Simulation summary

crystal; symmetry; case; theory; result
Li₂AgIn; F4̄3m; Cu_{Ag} center, 1 out of 8; GGA-PBEsol; N(E) within ~0.4 eV of E_F 0.331 states/eV per atom
AlGaN₂; P3m1; -; GGA-PBEsol; average volume per atom 10.9 Å³ per atom